DFT results

Calculations on an Ag interstitial defect in ferroelectric LiNbO3 (space group R3c) (growth conditions chosen to minimise the dopant's formation energy, Ag chemical potential 0 eV referenced to the element) with r²SCAN with HSE06 band edges (remark: a lower state may be missing; an unsure finite-size correction; the guest may have taken a host atom's site; not checked against measurements) yield an E_f(q = +5, EF = E_VBM) of -6.84 eV and an E_f(q = +4, EF = E_VBM) of -5.75 eV.
Calculations on a Li-for-Hf substitution in polar orthorhombic HfO2 (space group Pca2_1) (dopant-favourable growth limit, (Δμ_Li, Δμ_Hf) = (-2.8, -9.15) eV with respect to the elements) with r²SCAN with HSE06 band edges (remark: not checked against measurements) yield an E_f(q = +3, EF = E_VBM) of 2.94 eV and an E_f(q = +2, EF = E_VBM) of 4.00 eV.